DFT results

orthorhombic Cs1 I4 Sb1 (Cmcm) | r²SCAN | me*: 0.14 mₑ
monoclinic Br1 H1 Pb1 Se1 (C2/m) | r²SCAN | me*: 0.56 mₑ
hexagonal zirconium dichloride (P63/mmc) | r2SCAN, without spin-orbit coupling | me*: 0.72 mₑ
monoclinic InGaO3 (C2/m) | r²SCAN | me*: 0.25 mₑ
orthorhombic Ba1 Cd1 S2 (Pnma) | r²SCAN | me*: 0.34 mₑ
Ag2InAlTe4 (I-4) | r2SCAN+rVV10 | me*: 0.12 mₑ
orthorhombic Ag1 Au1 Br2 (Pccm) | r²SCAN | me*: 0.43 mₑ
rhombohedral Ac2 Be1 O6 Sn1 (R-3) | r²SCAN | me*: 0.45 mₑ
tetragonal Au2 Ba5 O8 (I4/mmm) | r²SCAN | me*: 0.60 mₑ
cubic thallium niobate (Pm-3m) | r²SCAN | me*: 0.48 mₑ
Tl2MnVI6 (Fm-3m) | r2SCAN+rVV10 | me*: 0.59 mₑ
LuCrSe3 (R3c) | r2SCAN+rVV10 | me*: 0.86 mₑ
cubic ZIS (Fd-3m) | r2SCAN+rVV10 | me*: 0.17 mₑ
cubic barium indium tantalate (Fm-3m) | r²SCAN | me*: 2.60 mₑ
hexagonal Ba1 Bi1 Li1 (P-6m2) | r2SCAN+rVV10 | me*: 0.20 mₑ
rhombohedral thallium antimony sulfide (R3) | r2SCAN+rVV10 | me*: 0.55 mₑ